| Compound | Space group | Case | Functional | Remark | Result |
|---|---|---|---|---|---|
| initially bare TiN(100), after adding 8.4 Cl per nm² | - | one impact of a neutral 50 eV Ar atom, incident along the normal, aimed at a point 0.1 Å from the highest atom, which is Cl, on a line that passes 0.10 Å from Cl 2.2 Å above the top and 0.10 Å from Ti at the top, slab at 0 K | r2SCAN molecular dynamics | not checked against measurements; one trajectory, not a mean | final kinetic energy of the scattered Ar atom 1.53 eV; E_out/Ein for reflected Ar 3.1 %; off-normal exit angle of the reflected Ar projectile 34 °; lab-frame scattering angle of reflected Ar w.r.t. its incident direction 146 °; energy along the normal that the Cl ejected from the front lacks to escape 0.30 eV; lateral kinetic energy of the Cl ejected from the front (as it comes clear) 0.24 eV |
| La2Si2O7 in non-crystalline form | - | reaction La-O + CH3OH → La-OCH3 + H-O of one molecule with one La-O bond, at one 2.16 Å bond picked for a low transition state and for a low product, with the attacked La bonded to 6 O, and the leaving O to 3 La at angles of 127° and 138° to the bond | r2SCAN+rVV10 | this method missed its lab check on reaction energies; a learned potential made the glass; other bonds change too; the search is unsure in glasses with a metal; the attacked bond doesn't fully break | reaction energy ΔE referenced to the isolated molecule and the bare glass, negative if favorable -1.16 eV |
| niobium disilicide | P6222, No. 180 | C40 structure, in shear on (11-20) along [0001], other stresses relaxed | r2SCAN meta-GGA | not checked against measurements; in r2SCAN an instability sets in before the peak | engineering shear strain at peak shear stress 21 % |
| 2H-tungsten diselenide | - | Se vacancy defect neighboring N substituting for Se (VSe–NSe), 2H polytype, at the measured lattice, charge +1, C3v symmetry, local vibrational mode: the highest of 2, 2-fold degenerate | DFT (PBEsol) | - | vibrational frequency in the harmonic approximation 710 cm-1 |
| initially bare rutile GeO2(110), after adsorbing 2.8 HCl per nm² | - | removal of one surface atom as H2O(g), 1.07 nm² cell | HSE06//r2SCAN+rVV10 | not checked against measurements; an upper bound; sensitive to the slab's thickness | removal energy of the most easily removed site found, with surface species providing any ligands 3.03 eV |
| N out-diffusion at the Ru(10-11) surface | - | 1.5 N atoms/nm², from its most stable site 2.15 to 4.3 Å deep to that up to 2.15 Å deep | RPBE + harmonic transition-state theory on rescaled rev-vdW-DF2 geometries and vibrations | the same calculation in rev-vdW-DF2 missed its lab check | log10 k (k in s⁻¹) at 200 °C 1.1; log10 k (k in s⁻¹) at 300 °C 3.2; log10 k (k in s⁻¹) at 400 °C 4.6 |
| wurtzite gallium(III) nitride | - | interstitial N neighboring Ge substituting for Ga (N_i–Ge_Ga), net spin 1 μB at charge +1 and 0 μB at charge 0 | HISS | such barriers missed their lab check, and real ones can be far lower | electron capture barrier Eb (classical, CCD, initial charge state q = +1) 0.58 eV; Marcus barrier for electron capture in charge state +1 0.35 eV; Marcus barrier for valence-band hole capture by the 0 charge state 0.63 eV |
| wurtzite aluminum nitride | - | interstitial N neighboring Zr substituting for Al (N_i–Zr_Al), charge +1, spin 1/2, about C1 symmetry | PBEsol on HSE06 geometries | - | spin population summed over all Al atoms 0.08 electrons; spin population summed over all N atoms 0.93 electrons; spin population summed over all Zr atoms -0.01 electrons |
| adsorbed Mg monomer at a type-B step (triangular microfacet) on Ir(111) | - | - | transition-state theory on RPBE with r2SCAN+rVV10's prefactor | the same calculation in r2SCAN+rVV10 missed its lab check on barriers | hop frequency per pathway along the bottom of the step at 25 °C 1.1e+08 s⁻¹; hop frequency per pathway along the bottom of the step at 100 °C 8.3e+08 s⁻¹; hop frequency per pathway along the bottom of the step at 250 °C 8.2e+09 s⁻¹; hop frequency per pathway along the bottom of the step at 400 °C 2.9e+10 s⁻¹ |
| C-type yttrium(III) oxide | - | Cl substituting for O (ClO), charge -1, spin 1, about C1 symmetry, nucleus: Y with 6 O at 2.23 to 2.38 Å, 3.47 Å from the atom with the most spin | r2SCAN on HSE06 geometries | - | integrated spin magnetization in the atom's Voronoi volume 0.114 electrons |
| interstitial chlorine in amorphous In2O3 | - | at a site where it rests at charge -1 as a chloride ion, with Cl bonded to In at 2.62 Å, In at 2.68 Å, In at 2.88 Å, Fermi level at the conduction band minimum, against ½Cl2 | HISS | a learned potential made the glass; not checked against measurements; one site in one model; a lower form exists; includes a lasting rearrangement of the glass | energy of formation for charge state -1 -0.52 eV |
| C diffusion along the coincidence interface of Rh(111) with Ta-terminated WC-type TaN(0001) | - | matched at 16:13 surface cells, rotated by 13.9°, TaN strained by 1.5% and 1.5% | RPBE | the same calculation in r2SCAN missed its lab check; an idealized interface; metastable, as the host can rebuild around the defect | solute segregation energy from the preferred site in bulk rhodium (negative for binding) -0.68 eV |
| surface obtained by adsorbing 7.2 HCl per nm² on bare a-Al2O3 | - | reaction HCl(g) → HCl(surface, split or whole), 1.11 nm² cell | HSE06//r2SCAN+rVV10 | not checked against measurements; a rebuilt layer, which a real surface needn't reach; one patch of a glass that a learned potential made | average reaction energy from 5.4 per nm² to this coverage -0.96 eV |
| 10-cation-layer rutile (P42/mnm) TiO2(001) slab in vacuum | - | 2×2 cell, with 8 HF taken up on each face per 84 Å² cell | r2SCAN+rVV10 | not checked against measurements; sensitive to the arrangement of H | layer-averaged bond length for cation layer 1 (layer 1 at the face with the higher vacuum level) 1.898 angstrom; layer-averaged bond length for cation layer 2 (layer 1 at the face with the higher vacuum level) 1.938 angstrom; layer-averaged bond length for cation layer 3 (layer 1 at the face with the higher vacuum level) 1.949 angstrom; layer-averaged bond length for cation layer 4 (layer 1 at the face with the higher vacuum level) 1.952 angstrom; layer-averaged bond length for cation layer 5 (layer 1 at the face with the higher vacuum level) 1.953 angstrom; layer-averaged bond length for cation layer 6 (layer 1 at the face with the higher vacuum level) 1.953 angstrom |
| Ar at the Σ7 (321)[-111] symmetric tilt grain boundary in bcc Mo | - | substituting on the most open Mo site, one solute atom per 0.93 nm² | r2SCAN meta-GGA | this method missed its lab check | energy change on moving the solute from a substitutional site in bulk Mo to the segregation site -2.19 eV |
| gaseous SnHCl2 | - | name: dichlorohydridotin | binary-encounter-Bethe (BEB) theory on G0W0 levels//ωB97X-D3(BJ) | this method missed its lab check | peak total electron-impact ionisation cross-section 11.5 Å² |
| amorphous indium gallium zinc oxide with an atomic ratio of In:Ga:Zn = 1:4:1 | - | Ga atom (bonded to 4 O at 1.82 to 1.88 Å) (the highest in coupling of 3 such), defect-free, quenched sample 6 | HSE06 on r2SCAN geometries | such values missed their lab check; a learned potential made the glass | ⁷¹Ga QCC (C_Q) 32.6 MHz |
| the reaction AlH3(N(CH3)3)* → AlH3* + N(CH3)3* on Al-terminated RuAl(100) precovered with 13.0 F per nm² | - | 1.07 nm² cell | r2SCAN+rVV10//rev-vdW-DF2 | the same calculation in rev-vdW-DF2 missed its lab check on clean surfaces' barriers; the surface itself rearranges; the layer rearranges into a higher form than its reference, and a lower one may exist; only an estimate, as no saddle converged | TS energy vs. gas-phase reactant -1.19 eV; change in apparent activation energy relative to the clean surface, both measured from the gas phase 0.25 eV |
| ordered Hf0.5Zr0.5O2 | Pc, No. 7 | Ti substituting for Hf (TiHf), net spin 1 μB at charge +1 and 0 μB at charge 0 | DD-r2SCAN | the same atoms are lower as another defect; such values missed their lab check | vertical photoluminescence energy for electron capture at charge +1 4.01 eV |
| a-In-Ga-O (cation ratio In:Ga = 1:5) | - | O atom (bonded to 2 In and 2 Ga; 3.32 Å from the defect) at an O vacancy (charge +2; the missing O was bonded to 1 In and 2 Ga; nearest metals Ga at 2.5 Å, In at 2.7 Å, In at 3.4 Å, Ga at 3.6 Å and Ga at 3.7 Å) | r2SCAN meta-GGA | such values missed their lab check; a learned potential made the glass; includes a lasting rearrangement of the glass | ¹⁷O C_Q 2.82 MHz; quadrupolar asymmetry 0.27 |
| the gas-phase abstraction Cu(P(CH3)3)Cp + CH3 → Cu(P(CH2)(CH3)2)Cp + CH4 | - | - | ωB97X-D3(BJ) | - | length of the reacting C–H bond in the first reactant 1.10 angstrom; Mayer's bond order for the reacting carbon-hydrogen bond in the first-listed reactant 0.94; Hirshfeld charge of Cu in the first reactant 0.28 e; Hirshfeld charge of the reaction-site C atom in the first reactant -0.17 e |
| ScF3(100) at its fivefold site | - | reaction Sc(SCH3)3* → Sc vacancy + Sc(SCH3)3(g) at a top Sc atom (originally bonded to 5 F), 1.62 nm² cell | ωB97M-V//r2SCAN+rVV10 | not checked against measurements; a state may be metastable; includes a rearrangement of the surface; the vacancy's form may be peculiar to r2SCAN+rVV10 | energy to desorb the etch product 6.09 eV |
| vapor-phase ligand metathesis of YCl3 with SiH2I2 giving YCl2I and SiH2ClI | - | - | ωB97X-D3(BJ) | - | length of the reacting Y–Cl bond in the first reactant 2.43 angstrom; Mayer's bond order for the reacting yttrium-chlorine bond in the first-listed reactant 1.02; Hirshfeld charge of Y in the first reactant 0.87 e; r(Si-I) for the reacting bond of reactant 2 2.41 angstrom; Mayer's bond order for the reacting silicon-iodine bond in the second-listed reactant 1.18; q(Si) (Hirshfeld, second reactant) 0.24 e |
| O vacancy close to the o-Hf0.5Zr0.5O2(100)/a-Al2O3 heterointerface | - | 2.1 Å into the orthorhombic Hf0.5Zr0.5O2 from interface 1, at a site bonded to 2 Hf + 1 Zr | TASK | one site in one model; a metastable level in HSE06; the same calculation in HSE06 missed its lab check | (0/-1) charge transition level above the VBM of orthorhombic Hf0.5Zr0.5O2 5.08 eV; (-1/-2) charge transition level above the VBM of orthorhombic Hf0.5Zr0.5O2 4.78 eV |